Simulation summary

Q: What does PBEsol + defect scattering theory give for a N interstitial defect in orthorhombic Al3Ni5 (space group #65) (axes labelled so that a is shorter than b) (remark: not checked against measurements)?
A: The residual resistivity in the dilute limit (averaged over directions) is 26.1 μΩ cm per at.%.

Task: estimate the PBEsol on r2SCAN geometries result for interstitial Ni in a-SiCN:H with 39 at.% H (charge state q = 0, arithmetic mean over cells) (remark: not checked against measurements; the glass is a bond-switching model; a saddle is unconfirmed).
Answer: barrier to migrate 10 Å from its lowest site 1.39 eV

Q: What does ωB97X-D3(BJ) give for the gas-phase ligand-exchange TS for Ti(CH3)Cl3 + Si2H6 → TiHCl3 + CH3SiH2SiH3 (reaction path with 2S+1 = 1)?
A: The magnitude of the imaginary frequency is 286 cm-1, the Ti-Si distance (additional bond between the two reactants) is 2.53 Å, the Ti-Si Mayer bond order (additional bond between the two reactants) is 0.53, the Ti-H distance (additional bond between the two reactants) is 2.14 Å, the Ti-H Mayer bond order (additional bond between the two reactants) is 0.19 and the total Hirshfeld charge on the first reactant's atoms is -0.13 e.

Task: estimate the ωB97M-V//ωB97X-D3(BJ) result for gaseous AuMe(CNMe) (name: methyl(methyl isocyanide)gold) (remark: not checked against measurements).
Answer: vertical ionization energy 8.41 eV, adiabatic ionization energy 8.19 eV, adiabatic electron affinity 0.05 eV and anion vertical detachment energy 1.06 eV

Q: What does rev-vdW-DF2 give for the reaction Al(CH3CH(CH2)CH3)(EtCp)* → Al(EtCp)* + CH3CH(CH2)CH3* on Al/Ni-terminated NiAl(110)?
A: The Al-C distance in the transition state (breaking bond) is 2.73 Å, the magnitude of the transition state's imaginary frequency (rigid slab) is 78 cm-1, the net Bader charge on the adsorbate in the transition state is 0.06 e and the zero-point correction to the forward barrier is 0.00 eV.

Q: What does transition-state theory on r2SCAN+rVV10 (no better than guessing on published processes) give for the initial uptake of trimethylindium after the inhibitor (dimethylamino)trimethylsilane (100 Pa; a layer with a one-molecule gap in each cell wherever it stays) on bare TiN(100) against amorphous SiO2 terminated by 4.1 OH per nm² (at 10 Pa precursor) (remark: this method missed its lab check on sticking probabilities; first steps on ideal surfaces, not a film's selectivity; one patch of a glass that a learned potential made; the limits are for a further step that takes 1 s or no time; the slab has a lower form; this approach missed its lab check on selectivity; uptake on SiO2 may be too high)?
A: The lower limit of log10 of the uptake rate on TiN(100) over that on SiO2 (150 °C) is 1.3, the lower limit of log10 of the uptake rate on TiN(100) over that on SiO2 (250 °C) is -1.3, the upper limit of log10 of the uptake rate on TiN(100) over that on SiO2 (150 °C) is 5.5 and the upper limit of log10 of the uptake rate on TiN(100) over that on SiO2 (250 °C) is 5.6.

Task: estimate the RPBE ΔSCF on r2SCAN+rVV10 geometries result for a C atom (bonded to 3 H and N; one of 2 alike) of intact adsorbed HNMe2 on Mo(110) (clean surface) (adsorbed at an areal density of 0.89/nm²) (remark: its lab check passed, but had no case like this).
Answer: core-level C 1s binding energy (from the Fermi level, calibrated to one measured line) 285.84 eV

Task: estimate the r2SCAN + defect scattering theory result for a P atom occupying a Rh lattice site in orthorhombic rhodium silicide (RhSi) (space group #62) (remark: not checked against measurements; only the initial slope, as a whole at.% may add far less).
Answer: residual resistivity in the dilute limit (averaged over directions) 188 μΩ cm per at.%, residual resistivity in the dilute limit (along a) 403 μΩ cm per at.%, residual resistivity in the dilute limit (along b) 48.8 μΩ cm per at.% and residual resistivity in the dilute limit (along c) 111 μΩ cm per at.%